Calculated properties

bare monoclinic-phase HfO$_2$ (001) substrate, surface Hf atom (bonded to 5 O, and to O of the adsorbate; 0.8 Å below the adsorbate-free surface's top heavy atom; one of 2 alike) beside intact adsorbed O3, surface coverage 0.95 nm⁻² by PBEsol ΔSCF on r²SCAN+rVV10 geometries (remark: its lab check passed, but had no case like this; the surface is metastable, as it has a lower form; its calibration, in a metal, may not carry over; at best metastable, as a reacted form is lower; a bond of the surface opens; less sure for a transition metal in a compound) => E$_B$(Hf 4f7/2) (adsorbate-free surface E$_{vac}$ = 0, calibrated to one experimental line) 21.77 eV